DFT results

Task: estimate the HSE06 hybrid DFT result for interstitial O near the interface of amorphous HfO2 on amorphous Al2O3 (5.8 Å into the amorphous HfO2 from interface 1, bonded to 3 Hf + 1 O at charge +2, bonded to 4 Hf at charge -2) (remark: one site in one model; this method missed its lab check).
Answer: (+2/0) charge transition level above the a-HfO2 VBM 1.08 eV, trap depth below the conduction band of amorphous HfO2, +2/0 transition 4.47 eV, (+2/0) charge transition level above the a-Al2O3 VBM 1.26 eV and trap depth below the conduction band of amorphous Al2O3, +2/0 transition 4.18 eV

Task: estimate the TASK result for a regular Si atom (as a self-trapping site) near the interface of amorphous HfO2 on amorphous SiO2 (site in the amorphous SiO2 film, 2.9 Å off interface 1, CN = 4 (O)) (remark: one site in one model; one charge is only metastable; the same calculation in HSE06 missed its lab check).
Answer: (0/-1) charge transition level above the a-HfO2 VBM 5.97 eV

Task: estimate the HSE06 hybrid DFT result for N_O near the a-HfO2/a-InGa3Zn2O8 interface (a-InGa3Zn2O8 side, 0.1 Å from interface 1, local coordination 2 Hf + 1 In) (remark: one site in one model; one charge is only metastable; the glass itself may hold the carrier; includes a wider rearrangement of the stack; not converged with the cell's size; its depth differs with its charge; this method missed its lab check).
Answer: (+1/0) charge transition level above the a-HfO2 VBM 2.72 eV and trap depth below the conduction band of amorphous HfO2, +1/0 transition 2.83 eV

Q: What does HSE06 hybrid DFT give for a Ga vacancy near the interface of HfO2 on GaAs(110) (3.3 Å into the GaAs from interface 2, the lower (110) face of GaAs against HfO2, at a site bonded to 4 As) (remark: one site in one model; a metastable level; a broken-symmetry spin state; this method missed its lab check)?
A: The (-1/-2) charge transition level above the a-HfO2 VBM is 3.47 eV and the trap depth below the conduction band of amorphous HfO2, -1/-2 transition is 2.08 eV.